The (100) facet of NiPtSi2 in Pmn2_1 (5.2 Å film) was studied in r²SCAN+rVV10, where its work function equals 4.82 eV.

Sn(As) (site 1 of 2) in ordered AlP0.6As0.4 in R3m (1 in 8) was studied in PBE+D3(BJ) (remark: doubtful: the moment doesn't fit the electron count, so bands are partly filled on this k-mesh), where its computed gap between filled and empty levels equals 0.000 eV.

Within GGA-PBE, ordered In0.25Ga0.75N in P-43m is found to have a transverse speed of sound in a polycrystal of 3.709 km/s and an elastic Debye temperature of 525.6 K.

Within HSE03, a neutral Pb interstitial in Pb5Sn2S4Se3 in C2 (28-atom cell) is found to have a computed widest gap near the Fermi level of 0.385 eV and a computed gap between filled and empty levels of 0.385 eV.